Relaxed structures from a DFT study of Mn on W's site at the 1/2⟨111⟩ 71° mixed dislocation in W (Im-3m)

They can include metastable forms and reference structures, such as a clean host or a free molecule. Learned potentials proposed many of the starting structures, and made any amorphous part.

The defect in the dipole's cell (MnW608, net moment 2.3 μB), relaxed in PBEsol with the first 420 atoms held:
609
Lattice="37.532 0 -0.4553 1.2473 31.2353 0.4388 0 0 8.1959" pbc="T T T"
W 36.922 8.81 -0.157
W 33.022 10.916 -0.154
W 36.726 13.341 -0.213
W 33.29 2.059 -0.055
W 29.279 4.149 -0.1
W 21.42 4.219 -0.142
W 37.208 4.397 -0.07
W 25.363 6.362 -0.116
W 33.159 6.452 -0.11
W 17.566 6.561 -0.118
W 29.231 8.595 -0.12
W 21.526 8.669 -0.101
W 25.385 10.83 -0.106
W 17.797 11.057 -0.054
W 29.192 13.066 -0.135
W 21.614 13.177 -0.065
W 37.399 0.061 0.01
W 13.908 8.953 -0.039
W 6.756 9.249 0.12
W 10.371 11.446 0.058
W 6.653 13.708 0.131
W 2.994 11.273 0.212
W 3.523 6.744 0.343
W 3.838 2.419 0.469
W 7.911 0.322 0.568
W 7.907 4.784 0.565
W 15.943 0.062 0.672
W 11.978 2.424 0.666
W 35.546 11.012 0.735
W 35.432 15.554 0.689
W 24.043 4.155 0.781
W 31.907 4.207 0.823
W 16.131 4.413 0.751
W 27.957 6.356 0.797
W 20.171 6.474 0.792
W 35.771 6.537 0.798
W 12.288 6.76 0.789
W 24.091 8.611 0.802
W 31.803 8.641 0.783
W 16.423 8.842 0.838
W 27.934 10.818 0.79
W 20.313 10.959 0.836
W 24.13 13.098 0.822
W 31.718 13.124 0.751
W 35.968 2.169 0.872
W 12.826 11.303 0.92
W 16.62 13.393 0.892
W 16.709 17.959 0.935
W 9.076 9.259 1.008
W 9.16 13.718 0.997
W 12.926 15.843 0.955
W 9.161 18.182 1.005
W 5.337 20.39 1.029
W 12.977 20.359 0.983
W 1.452 22.523 1.033
W 9.16 22.655 1.008
W 13.052 24.835 1.013
W 5.264 24.85 1.003
W 1.271 26.945 0.972
W 9.16 27.111 1.008
W 5.193 29.272 0.968
W 13.122 29.267 1.047
W 5.451 11.428 1.072
W 1.678 13.475 1.123
W 5.385 15.907 1.051
W 1.591 18.018 1.079
W 1.912 8.925 1.174
W 2.36 4.516 1.311
W 6.277 6.861 1.318
W 2.561 0.18 1.399
W 6.558 2.53 1.437
W 37.383 29.07 1.386
W 10.575 0.283 1.526
W 37.806 20.226 1.523
W 37.581 24.701 1.46
W 14.682 2.297 1.61
W 10.719 4.663 1.593
W 34.229 13.221 1.635
W 37.92 15.684 1.569
W 26.66 4.128 1.707
W 18.784 4.309 1.671
W 34.549 4.293 1.742
W 22.768 6.404 1.702
W 30.556 6.389 1.712
W 14.949 6.658 1.708
W 26.66 8.584 1.707
W 18.968 8.748 1.732
W 34.368 8.715 1.682
W 30.483 10.849 1.685
W 22.843 10.88 1.731
W 26.659 13.057 1.709
W 11.452 9.096 1.848
W 15.3 11.17 1.795
W 19.111 13.28 1.779
W 15.421 15.735 1.838
W 7.911 11.514 1.931
W 11.654 13.638 1.864
W 7.902 15.95 1.929
W 11.69 18.141 1.892
W 15.507 20.279 1.878
W 7.886 20.421 1.924
W 4.017 22.598 1.932
W 11.729 22.629 1.912
W 7.863 24.883 1.917
W 3.912 27.032 1.891
W 11.777 27.084 1.933
W 7.839 29.327 1.903
W 4.376 9.074 2.019
W 4.16 13.613 1.998
W 4.102 18.114 1.963
W 15.78 29.173 1.978
W 0.517 11.131 2.072
W 0.861 6.637 2.158
W 35.952 31.177 2.249
W 5.245 0.282 2.342
W 1.129 2.289 2.257
W 5.096 4.655 2.27
W 9.261 2.533 2.429
W 13.256 0.18 2.469
W 17.369 2.176 2.541
W 9.531 6.867 2.54
W 36.726 13.341 2.519
W 32.94 15.429 2.542
W 36.627 17.897 2.471
W 29.279 4.149 2.632
W 21.42 4.219 2.59
W 13.451 4.529 2.555
W 25.363 6.362 2.616
W 33.159 6.452 2.622
W 17.566 6.561 2.614
W 29.231 8.595 2.612
W 21.526 8.669 2.631
W 36.922 8.81 2.575
W 25.385 10.83 2.626
W 33.022 10.916 2.578
W 29.192 13.066 2.597
W 37.399 0.061 2.742
W 33.29 2.059 2.677
W 37.208 4.397 2.662
W 13.908 8.953 2.693
W 17.797 11.057 2.678
W 21.614 13.177 2.667
W 14.137 13.515 2.74
W 17.91 15.619 2.723
W 10.371 11.446 2.79
W 10.42 15.925 2.807
W 14.206 18.062 2.78
W 6.628 18.173 2.849
W 10.435 20.409 2.82
W 6.588 22.644 2.835
W 14.294 22.57 2.815
W 2.66 24.786 2.824
W 10.456 24.877 2.831
W 6.541 27.09 2.815
W 2.529 29.18 2.769
W 10.478 29.326 2.844
W 6.756 9.249 2.852
W 2.994 11.273 2.944
W 6.653 13.708 2.863
W 2.88 15.809 2.904
W 2.798 20.323 2.869
W 14.401 27.02 2.856
W 3.523 6.744 3.075
W 3.838 2.419 3.201
W 7.911 0.322 3.3
W 7.907 4.784 3.297
W 15.943 0.062 3.404
W 11.978 2.424 3.398
W 35.432 15.554 3.421
W 24.043 4.155 3.513
W 16.131 4.413 3.483
W 27.957 6.356 3.529
W 20.171 6.474 3.524
W 35.771 6.537 3.53
W 12.288 6.76 3.521
W 24.091 8.611 3.534
W 31.803 8.641 3.515
W 27.934 10.818 3.522
W 35.546 11.012 3.467
W 31.718 13.124 3.483
W 35.968 2.169 3.604
W 31.907 4.207 3.555
W 16.423 8.842 3.57
W 20.313 10.959 3.568
W 24.13 13.098 3.554
W 16.62 13.393 3.624
W 9.076 9.259 3.741
W 12.826 11.303 3.652
W 9.16 13.718 3.729
W 12.926 15.843 3.687
W 16.709 17.959 3.667
W 9.161 18.182 3.737
W 12.977 20.359 3.715
W 9.16 22.655 3.74
W 13.052 24.835 3.745
W 5.264 24.85 3.735
W 1.271 26.945 3.704
W 9.16 27.111 3.74
W 5.193 29.272 3.7
W 5.451 11.428 3.804
W 5.385 15.907 3.783
W 1.591 18.018 3.811
W 5.337 20.39 3.761
W 1.452 22.523 3.765
W 13.122 29.267 3.779
W 1.912 8.925 3.906
W 1.678 13.475 3.855
W 2.36 4.516 4.043
W 6.277 6.861 4.05
W 2.561 0.18 4.131
W 37.383 29.07 4.118
W 6.558 2.53 4.169
W 37.581 24.701 4.192
W 10.576 0.283 4.258
W 14.682 2.297 4.342
W 10.719 4.663 4.325
W 37.92 15.684 4.301
W 37.806 20.226 4.255
W 26.66 4.128 4.439
W 18.784 4.309 4.403
W 22.768 6.404 4.434
W 30.556 6.389 4.444
W 14.949 6.658 4.44
W 26.66 8.584 4.439
W 34.368 8.715 4.414
W 30.483 10.849 4.417
W 26.659 13.057 4.441
W 34.229 13.221 4.367
W 34.549 4.293 4.474
W 18.968 8.748 4.464
W 22.843 10.88 4.463
W 15.3 11.17 4.526
W 19.111 13.28 4.511
W 11.452 9.096 4.58
W 11.655 13.638 4.596
W 15.421 15.735 4.57
W 11.69 18.141 4.624
W 15.507 20.279 4.61
W 11.729 22.629 4.644
W 7.863 24.883 4.649
W 3.912 27.032 4.623
W 7.839 29.327 4.635
W 7.911 11.514 4.663
W 4.16 13.613 4.73
W 7.902 15.95 4.661
W 4.102 18.114 4.695
W 7.886 20.421 4.656
W 4.017 22.598 4.664
W 11.777 27.084 4.665
W 15.78 29.173 4.71
W 4.376 9.074 4.751
W 0.517 11.131 4.804
W 0.861 6.637 4.89
W 1.129 2.289 4.989
W 5.096 4.655 5.002
W 35.952 31.177 4.981
W 5.245 0.282 5.074
W 13.256 0.18 5.201
W 9.261 2.533 5.161
W 36.627 17.897 5.203
W 17.369 2.176 5.273
W 21.42 4.219 5.322
W 13.451 4.529 5.287
W 25.363 6.362 5.348
W 17.566 6.561 5.346
W 9.53 6.866 5.272
W 29.231 8.595 5.344
W 36.922 8.81 5.307
W 33.022 10.916 5.31
W 29.192 13.066 5.329
W 36.726 13.341 5.251
W 32.94 15.429 5.274
W 33.29 2.059 5.409
W 29.279 4.149 5.364
W 37.207 4.397 5.394
W 33.159 6.452 5.354
W 21.526 8.669 5.363
W 13.908 8.953 5.425
W 25.385 10.83 5.358
W 17.797 11.057 5.41
W 21.614 13.177 5.399
W 37.399 0.061 5.474
W 10.371 11.446 5.522
W 14.137 13.515 5.472
W 17.91 15.619 5.455
W 10.42 15.925 5.539
W 14.206 18.062 5.511
W 14.294 22.57 5.547
W 6.541 27.09 5.547
W 2.529 29.18 5.501
W 6.756 9.249 5.584
W 6.653 13.708 5.595
W 2.88 15.809 5.636
W 6.628 18.173 5.581
W 2.798 20.323 5.601
W 10.435 20.409 5.552
W 6.588 22.644 5.567
W 2.66 24.786 5.556
W 10.456 24.877 5.563
W 14.401 27.02 5.588
W 10.478 29.326 5.576
W 2.994 11.273 5.676
W 3.523 6.744 5.807
W 3.838 2.419 5.933
W 7.911 0.322 6.032
W 7.907 4.784 6.029
W 15.943 0.062 6.136
W 11.978 2.424 6.13
W 24.043 4.155 6.245
W 16.131 4.413 6.215
W 31.803 8.641 6.246
W 35.546 11.012 6.199
W 31.718 13.124 6.215
W 35.432 15.554 6.153
W 35.968 2.169 6.336
W 31.907 4.207 6.287
W 27.957 6.356 6.261
W 20.171 6.474 6.256
W 35.771 6.537 6.262
W 12.288 6.76 6.253
W 24.091 8.611 6.266
W 16.423 8.842 6.302
W 27.934 10.818 6.254
W 20.313 10.959 6.3
W 24.13 13.098 6.286
W 12.826 11.303 6.384
W 16.62 13.393 6.356
W 12.926 15.843 6.419
W 16.709 17.959 6.399
W 12.977 20.359 6.447
W 1.271 26.945 6.436
W 5.193 29.272 6.432
W 9.076 9.26 6.472
W 5.451 11.428 6.536
W 9.16 13.718 6.46
W 5.385 15.907 6.515
W 1.591 18.018 6.543
W 9.161 18.182 6.469
W 5.337 20.39 6.493
W 1.452 22.523 6.497
W 9.16 22.655 6.472
W 13.052 24.835 6.477
W 5.264 24.85 6.467
W 9.16 27.111 6.472
W 13.122 29.267 6.511
W 1.912 8.925 6.638
W 1.678 13.475 6.587
W 2.36 4.516 6.775
W 6.277 6.861 6.782
W 2.561 0.18 6.863
W 6.558 2.53 6.901
W 37.581 24.701 6.924
W 37.383 29.07 6.85
W 10.575 0.283 6.99
W 37.92 15.684 7.033
W 37.806 20.226 6.987
W 14.682 2.297 7.074
W 18.784 4.309 7.135
W 10.719 4.663 7.057
W 34.368 8.715 7.146
W 30.483 10.849 7.149
W 34.229 13.221 7.099
W 26.66 4.128 7.171
W 34.549 4.293 7.206
W 22.768 6.404 7.166
W 30.556 6.389 7.176
W 14.949 6.658 7.172
W 26.66 8.584 7.171
W 18.968 8.748 7.196
W 22.843 10.88 7.195
W 26.659 13.057 7.173
W 19.111 13.28 7.243
W 11.452 9.096 7.312
W 15.3 11.17 7.259
W 11.654 13.638 7.328
W 15.421 15.735 7.302
W 15.507 20.279 7.342
W 7.911 11.514 7.395
W 7.902 15.95 7.393
W 4.102 18.114 7.427
W 11.69 18.141 7.356
W 7.886 20.421 7.388
W 4.017 22.598 7.396
W 11.729 22.629 7.376
W 7.863 24.883 7.381
W 3.912 27.032 7.355
W 11.777 27.084 7.397
W 15.78 29.173 7.442
W 7.839 29.327 7.367
W 4.376 9.074 7.483
W 0.517 11.131 7.536
W 4.16 13.613 7.462
W 0.861 6.637 7.622
W 1.129 2.289 7.721
W 5.096 4.655 7.734
W 35.952 31.177 7.713
W 5.245 0.282 7.806
W 13.256 0.18 7.933
W 9.261 2.532 7.893
W 36.627 17.897 7.935
W 17.369 2.176 8.005
W 13.451 4.529 8.019
W 9.531 6.866 8.004
W 32.94 15.429 8.006
W 14.137 13.515 8.204
W 17.91 15.619 8.187
W 14.206 18.062 8.244
W 2.529 29.18 8.234
W 10.42 15.925 8.271
W 6.628 18.173 8.313
W 2.798 20.323 8.333
W 10.435 20.409 8.284
W 6.588 22.644 8.299
W 14.294 22.57 8.279
W 2.66 24.786 8.288
W 10.456 24.877 8.295
W 14.401 27.02 8.32
W 6.541 27.09 8.279
W 10.478 29.326 8.308
W 2.88 15.809 8.368
W 25.342 1.91 -0.127
Mn 26.344 24.403 0.22
W 22.379 26.699 0.163
W 22.568 31.053 0.248
W 26.564 28.691 0.296
W 30.73 26.585 0.449
W 30.574 30.956 0.376
W 34.692 28.95 0.458
W 35.302 20.107 0.641
W 34.961 24.602 0.556
W 20.042 2.063 0.737
W 31.658 17.629 0.714
W 31.439 22.168 0.688
W 27.979 1.911 0.813
W 27.918 15.293 0.783
W 24.168 17.605 0.845
W 27.9 19.747 0.778
W 24.361 22.151 0.847
W 20.4 15.503 0.875
W 20.519 20.066 0.917
W 16.852 22.491 0.981
W 20.874 24.577 1.007
W 17.038 26.93 1.043
W 25.119 26.553 1.138
W 21.145 28.936 1.107
W 25.248 30.948 1.193
W 29.266 28.706 1.286
W 33.259 31.06 1.317
W 29.552 24.377 1.403
W 33.462 26.723 1.404
W 33.906 22.314 1.537
W 34.141 17.764 1.59
W 30.365 19.815 1.638
W 22.699 1.968 1.669
W 30.626 1.967 1.748
W 30.434 15.334 1.661
W 26.66 17.53 1.712
W 26.74 22.038 1.679
W 22.896 15.396 1.757
W 19.2 17.845 1.82
W 22.994 19.936 1.787
W 19.396 22.395 1.873
W 23.539 24.474 1.925
W 15.65 24.766 1.923
W 19.693 26.824 1.964
W 19.88 31.174 2.044
W 23.85 28.803 2.054
W 27.92 26.454 2.158
W 31.983 28.822 2.249
W 27.91 30.912 2.152
W 36.146 26.841 2.33
W 36.43 22.428 2.415
W 32.302 24.495 2.371
W 32.823 19.967 2.499
W 25.342 1.91 2.605
W 25.402 15.317 2.636
W 29.164 17.538 2.578
W 25.449 19.807 2.644
W 29.056 21.998 2.584
W 21.684 17.722 2.702
W 21.908 22.282 2.747
W 18.022 20.181 2.767
W 18.256 24.677 2.831
W 26.286 24.386 2.916
W 22.376 26.701 2.898
W 18.454 29.061 2.906
W 26.565 28.7 3.029
W 22.57 31.051 2.98
W 30.575 30.957 3.108
W 30.732 26.584 3.181
W 34.692 28.95 3.19
W 34.96 24.602 3.288
W 31.658 17.628 3.446
W 35.302 20.107 3.373
W 31.439 22.168 3.42
W 27.98 1.911 3.545
W 20.042 2.063 3.469
W 27.918 15.293 3.515
W 27.904 19.74 3.506
W 20.4 15.503 3.607
W 24.168 17.605 3.577
W 20.519 20.067 3.648
W 24.363 22.144 3.581
W 16.852 22.491 3.713
W 20.874 24.578 3.738
W 17.038 26.93 3.776
W 21.144 28.937 3.84
W 25.107 26.566 3.871
W 25.247 30.95 3.925
W 29.264 28.704 4.018
W 33.259 31.059 4.049
W 29.558 24.379 4.132
W 33.462 26.723 4.136
W 34.141 17.764 4.322
W 33.907 22.313 4.269
W 22.7 1.968 4.401
W 30.434 15.334 4.394
W 26.661 17.529 4.444
W 30.365 19.816 4.37
W 26.734 21.985 4.423
W 30.626 1.967 4.48
W 22.895 15.396 4.488
W 22.992 19.931 4.517
W 19.2 17.845 4.552
W 19.393 22.395 4.605
W 23.533 24.473 4.666
W 15.65 24.765 4.655
W 19.692 26.823 4.697
W 23.851 28.801 4.791
W 19.88 31.174 4.776
W 27.921 26.448 4.899
W 27.91 30.912 4.885
W 31.983 28.821 4.982
W 36.43 22.428 5.147
W 32.301 24.495 5.105
W 36.145 26.841 5.062
W 32.823 19.967 5.231
W 25.342 1.91 5.337
W 29.163 17.539 5.311
W 29.055 22.001 5.321
W 25.401 15.317 5.369
W 21.684 17.721 5.434
W 25.448 19.802 5.382
W 18.022 20.181 5.499
W 21.905 22.28 5.477
W 18.255 24.677 5.564
W 22.378 26.7 5.631
W 18.454 29.061 5.638
W 26.31 24.364 5.656
W 22.568 31.053 5.713
W 26.562 28.701 5.758
W 30.574 30.956 5.84
W 30.731 26.583 5.913
W 34.692 28.95 5.922
W 34.961 24.602 6.019
W 35.302 20.107 6.105
W 20.042 2.063 6.201
W 27.918 15.293 6.247
W 31.658 17.629 6.178
W 27.902 19.742 6.244
W 31.442 22.167 6.151
W 27.98 1.911 6.277
W 20.4 15.503 6.339
W 24.167 17.603 6.309
W 24.352 22.129 6.309
W 20.518 20.065 6.379
W 16.852 22.491 6.445
W 20.873 24.578 6.471
W 17.037 26.93 6.507
W 25.128 26.544 6.618
W 21.144 28.936 6.571
W 25.247 30.95 6.658
W 29.261 28.702 6.751
W 33.259 31.06 6.781
W 29.552 24.377 6.868
W 33.463 26.723 6.869
W 33.907 22.313 7.001
W 22.7 1.968 7.133
W 30.434 15.335 7.125
W 34.141 17.764 7.054
W 30.363 19.816 7.101
W 30.626 1.967 7.212
W 22.895 15.396 7.221
W 26.66 17.53 7.178
W 26.718 22.046 7.169
W 19.2 17.844 7.285
W 22.991 19.93 7.252
W 19.395 22.394 7.338
W 23.544 24.466 7.392
W 15.65 24.765 7.387
W 19.695 26.823 7.429
W 23.85 28.803 7.521
W 19.88 31.174 7.508
W 27.922 26.447 7.628
W 27.909 30.911 7.617
W 31.983 28.821 7.713
W 32.303 24.494 7.836
W 36.145 26.841 7.794
W 36.43 22.428 7.88
W 29.164 17.538 8.043
W 32.823 19.967 7.963
W 29.057 21.989 8.045
W 25.402 15.317 8.101
W 25.449 19.811 8.11
W 21.684 17.722 8.167
W 18.023 20.181 8.231
W 21.906 22.279 8.21
W 18.255 24.677 8.295
W 18.455 29.061 8.37
